Simulation summary

crystal, case, functional, Hf-I distance (bond that the reaction breaks) [Å], Hf-I Mayer bond order (bond that the reaction breaks), H-O distance (bond that the reaction breaks) [Å], H-O Mayer bond order (bond that the reaction breaks), Hf-O distance (bond that the reaction forms) [Å], Hf-O Mayer bond order (bond that the reaction forms)
"reactant-side complex (gas-phase protolysis, HfI₄ + HCOOH → Hf(HCOO)I₃ + HI)", multiplicity = 1, ωB97X-D3(BJ), 2.73, 0.94, 0.99, 0.87, 2.25, 0.35